crystal  symmetry  system  functional  remark  result
diamond cubic Si  Fd-3m  Co on Si's site, charge -1, spin 1, about Cs symmetry, nucleus: Si with 4 Si at 2.33 to 2.36 Å, 3.89 Å from the atom with the most spin, mean of 4 alike  r²SCAN on HSE06 geometries  -  net unpaired spin inside the atomic Voronoi polyhedron 0.022 electrons
4H-carborundum  -  germanium–vacancy defect pair (Ge$_{Si}$–v$_{C}$), 4H polytype, charge +1, spin 1/2, on the hexagonal site of Si and the quasi-cubic site of C, about Cs symmetry, nucleus: Si with 4 C at 1.87 to 1.88 Å, 3.07 Å from the atom with the most spin  HSE06 hybrid DFT  -  net unpaired spin inside the atomic Voronoi polyhedron 0.006 electrons; PAW-sphere s spin population of the atom 0.001 electrons; PAW-sphere p spin population of the atom 0.003 electrons
m-hafnium(IV) oxide  -  nitrogen–hydrogen defect pair (N$_{O}$–H$_{i}$), charge -1, spin 1/2, on the O site with 3 Hf at a mean 2.08 Å, about C1 symmetry, nucleus: Hf with 6 O at 2.11 to 2.25 Å, 1 N at 2.15 Å and 1 H at 2.39 Å, with the most spin  HSE06 hybrid DFT  this charge is never the stable one  net unpaired spin inside the atomic Voronoi polyhedron 0.256 electrons; PAW-sphere s spin population of the atom 0.001 electrons; PAW-sphere p spin population of the atom 0.003 electrons; d-orbital spin population in the atom's PAW sphere 0.228 electrons
alpha-quartz silicon(IV) oxide  P3$_{2}$21  fluorine–tin defect pair (F$_{O}$–Sn$_{Si}$), charge 0, spin 1/2, about C1 symmetry, nucleus: F with 1 Si at 1.58 Å, part of the defect, 2.9 Å from the atom with the most spin  HSE06 hybrid DFT  -  net unpaired spin inside the atomic Voronoi polyhedron 0.000 electrons
β-trisilicon tetranitride  P6$_{3}$/m  carbon–hydrogen defect pair (C$_{N}$–H$_{i}$), charge -1, spin 1/2, on the N site with 3 Si at a mean 1.74 Å, about Cs symmetry, nucleus: Si with 4 N at 1.70 to 1.73 Å, 3.12 Å from the atom with the most spin  PBEsol on HSE06 geometries  this charge is never the stable one  net unpaired spin inside the atomic Voronoi polyhedron 0.029 electrons